Calculated properties

dissociation of adsorbed H₂O₂ into adsorbed OOH and H on Cl-precovered Rh(111) (6.0 Cl atoms per nm²), 1.01 nm² of surface per periodic cell; harmonic transition-state theory on RPBE//rev-vdW-DF2 (remark: an adsorbed state may be short-lived); log10 kf(200 °C) in s⁻¹ 5.2; log10 kf(300 °C) in s⁻¹ 6.5; log10 kf(400 °C) in s⁻¹ 7.4; log10 kb (s⁻¹ per site, unit coverages) at 300 °C 10.8